Computed values

Formula  Space group  System  Theory  Remark  Result
monoclinic hafnia  -  Ni interstitial (Ni_i), charge +3, spin 1/2, about C1 symmetry, nucleus: O with 4 Hf at 2.15 to 2.27 Å, 2.62 Å from the atom with the most spin  HSE  -  net p spin on the atom (in its PAW sphere) 0.043 electrons
interstitial H near the interface of SiO2 on Si(110)  -  0.2 Å into the Si from interface 1, bonded to 1 Si at charge +1, bonded to 1 Si at charge -1  HSE  one site in one model; one charge is only metastable; this method missed its lab check; includes rebonding  vertical level above valence band of Si (charge 0 to +1) 0.12 eV; relaxation energy after the vertical transition (charge 0 to +1) 1.28 eV; mass-weighted displacement ΔQ between the charge states (+1/0) 6.0 amu^½ Å
H in the asymmetric 52.2° Σ75 GB with boundary planes (3 -4 0) and (2 -11 10) in CsCl-structure RuAl  -  putative ground state, 3.0 solutes/nm²  PBEsol + Landauer transport  the same calculation in r2SCAN missed its lab check on pure metals' clean boundaries; a lower structure may exist  specific resistance added to the clean boundary's 0.091 fΩ m²; specific resistance 1.37 fΩ m²; mean electron reflection probability (incident from the (3 -4 0) grain) 65.1 %; mean electron reflection probability (incident from the (2 -11 10) grain) 65.2 %; Landauer conductance per area 0.4754 ×10¹⁵ S/m²
quartz (silicon dioxide)  P3_221  C–K defect pair (C_O–K_i), charge 0, C1 symmetry, local vibrational mode: the highest of 2, in a phonon gap  HSE06 at r2SCAN's lattice  its lab check passed, but had no case like this  harmonic wavenumber 994 cm-1
intact O2 molecule in the interstitial space of amorphous In–Ga–Zn oxide (In/Ga/Zn = 3/1/2)  -  at a site next to a void, relaxing in charge state 0 to triplet O2 with one O–In bond of 2.59 Å and the other O not bonded to any metal  DD-PBE0  a learned potential made the glass; not checked against measurements, and a related check on crystals missed; one site in one model  effective correlation energy U 0.32 eV
zinc-blende Ge0.5Si0.5  -  Mn substitutional on Si (Mn_Si)  r²SCAN  -  unpaired electrons (charge 0) 3; unpaired electrons (charge -1) 4; unpaired electrons (charge -2) 5; local moment on the Mn atom (charge 0, in its PAW sphere) 3.65 μB; local moment on the Mn atom (charge -1, in its PAW sphere) 3.81 μB; local moment on the Mn atom (charge -2, in its PAW sphere) 3.99 μB
ordered inverse spinel zinc orthostannate  P4_122  Pb substitutional on Zn (Pb_Zn), 4c Wyckoff site, 4 O neighbors, mean distance 1.99 Å  DD-RSH-CAM  -  emission width at 300 K (hole capture at charge +1) 0.71 eV
dysprosia (Dy2O3)  Ia-3  W substitutional on Dy (W_Dy), Wyckoff 8a site, 6-fold coordinated by O, mean neighbour distance 2.28 Å  HSE  -  distance from the W atom to its nearest neighbour, O (charge 0) 2.17 Å; displacement of the W atom from the lattice site (charge 0) 0.00 Å
formation of the CF3C⁺/O⁻ ion pair (cation rearranged) in electron collisions with free CF3CO molecules  -  parent molecule: trifluoroacetyl radical  PBE0-D3(BJ)//ωB97X-D3(BJ)  not checked against measurements  thermochemical threshold energy at 0 K 15.10 eV
titanium mononitride (TiN)  -  vacancy-mediated P diffusion on the N sublattice, path: the lowest for long-range travel  GGA-PBEsol  not checked against measurements  migration barrier 3.55 eV
bulk antipolar orthorhombic (Pbca) ZrO2  -  -  r2SCAN+rVV10  not checked against measurements  volume per cation 33.68 Å³; energy relative to the bulk monoclinic (P21/c) phase 21.0 meV per cation
pristine rhodium (111) substrate  -  Cl atom (bonded to 3 Rh of the surface; one of 4 alike) of reacted GeCl4 (split into Ge (on Rh) and 4 × Cl (on Rh)), adsorbed at a surface density of 1.01 × 10¹⁴ per cm²  r2SCAN+rVV10  other products may be lower  shortest bond length Cl-Rh (to the surface) 2.41 Å; longest bond length Cl-Rh (to the surface) 2.45 Å; height above the adsorbate-free surface's top heavy atom 1.9 Å
W:Hf0.5Zr0.5O2, tetragonal P42/nmc, 6.25% cation-site substitution with 3.12% cation-site vacancies as charge compensation  -  no applied stress, one SQS realization with cell contents Zr15Hf14W2O64  r2SCAN+rVV10  the tetragonal cell is distorted, and is tetragonal only on average  effective coordination number of W 5.0; mean bond length of W 1.868 Å; effective coordination number of Hf 6.6; mean bond length of Hf 2.129 Å; effective coordination number of Zr 6.5; mean bond length of Zr 2.139 Å
clean (0001) surface of ruthenium  -  (ethylcyclopentadienyl)(pyrrolyl)ruthenium adsorbed on a full inhibitor layer of bis(dimethylamino)dimethylsilane (bound by SiMe2(NMe2)2 → SiC6H17N2* + ½ H2; 1.9 per nm²), cell footprint 1.57 nm², gas pressure set to 10 Pa  transition-state theory on optB88-vdW//r2SCAN+rVV10  not checked against measurements; it binds more strongly between the inhibitors; rates may be too high at low temperature; with estimated vibrations  log10 of the equilibrium fractional coverage by the intact molecule, ignoring reactions (250 °C) -6.3
In-Zn-O in the amorphous phase (In:Zn at. ratio 1:2)  -  O atom (bonded to 2 In and 1 Zn; 3.47 Å from the defect) at interstitial H (charge -1; as a hydroxyl; nearest metals Zn at 2.4 Å, Zn at 2.5 Å, In at 2.6 Å, In at 2.6 Å and In at 2.8 Å)  r²SCAN  such values missed their lab check; a learned potential made the glass; it may ionize in a larger cell; metals trap two of the electrons, and in HSE06 such forms are almost never as stable as charge +1; includes a lasting rearrangement of the glass  quadrupole coupling C_Q of ¹⁷O 4.45 MHz; field-gradient asymmetry η 0.28
Pca2_1 Hf0.5Zr0.5O2 (001) slab in vacuum (6 cation layers)  -  after uptake of 2 H2O on each of the two surfaces of a 26 Å² cell, polar axis [001], Hf and Zr occupying alternate planes, face polarity assigned from the original cut  LDA on r2SCAN+rVV10 geometries  not checked against measurements  energy of the crystal that it was cut from relative to the bulk monoclinic (P21/c) phase 43.9 meV per cation
beta-Si3N4  P63/m  interstitial C, net spin 1 μB at charge +3 and 0 μB at charge +2, in a metastable form at charge +2  r²SCAN  such barriers missed their lab check, and real ones can be far lower  classical capture barrier from the configuration-coordinate curves (hole capture at charge +2) 0.41 eV
melt-quenched amorphous InGaZnO4 (quench rate 3 K/ps)  -  Ga atom (bonded to 4 O; 3.33 Å from the defect) at interstitial H (charge +1; as a hydroxyl; nearest metals Zn at 2.4 Å, Zn at 2.5 Å, In at 2.6 Å, In at 2.8 Å and Ga at 3.3 Å)  LAK on r2SCAN geometries  such values missed their lab check; a learned potential made the glass  quadrupole coupling C_Q of ⁷¹Ga 22.0 MHz
clean p(2×2)-reconstructed Ge(100) surface with asymmetric (buckled) dimers after uptake of 7.8 F atoms/nm²  -  removal of one surface atom as GeF2(g), cell area 1.28 nm²  r2SCAN+rVV10  not checked against measurements; a rebuilt layer, which a real surface needn't reach; an upper bound  removal energy (at the easiest site found, with any ligands taken from the surface) 2.20 eV
Cr(CO)6 on the 2×1 reconstructed Si(100) surface terminated by one Cl per dimer atom  -  undissociated, 0.85 molecules/nm²  RPBE-D3//r2SCAN+rVV10  not checked against measurements  adsorption energy (negative if bound) -0.29 eV
Ru(EtCp)2 adsorbed on hydroxylated bixbyite Y2O3(111), with 3.1 bridging OH per nm²  -  undissociated, 0.52 molecules/nm²  r2SCAN+rVV10  -  shortest bond from adsorbate C to surface Y 3.07 Å; largest change in Ru-C bond length on adsorption -0.014 Å; largest change in C-C bond length on adsorption 0.010 Å
monoclinic gallium(III) oxide  -  In–Ga defect pair (In_Ga–Ga_i), q = +1, 6-fold coordinated Ga site, host Ga–O bond lengths 1.94–2.07 Å  r²SCAN  -  Bader charge of Ga (one atom 1.4 Å from the defect's centre, the lower in value of 2 sorts there) 1.31 e; Bader charge of Ga (one atom 1.4 Å from the defect's centre, the higher in value of 2 sorts there) 1.37 e; Bader charge of O (mean over 2 atoms 1.9 Å from the defect's centre) -1.29 e; Bader charge of O (one atom 2.4 Å from the defect's centre) -1.31 e; Bader charge of O (one atom 2.5 Å from the defect's centre) -1.31 e; Bader charge of O (mean over 2 atoms 2.9 Å from the defect's centre) -1.29 e
gas-phase ion-pair formation e⁻ + BMeI2 → BMeI⁺ + I⁻ + e⁻  -  -  CCSD(T)//ωB97X-D3(BJ)  not checked against measurements  thermochemical threshold energy at 0 K 7.02 eV
Ti(OiPr)4 adsorbed on Mo(110), with half a layer of O in threefold hollows (2×1)  -  undissociated, 0.55 molecules/nm²  vdW-DF2  at best metastable, as a reacted form is lower in r2SCAN+rVV10  shortest bond from adsorbate Ti to surface O 2.17 Å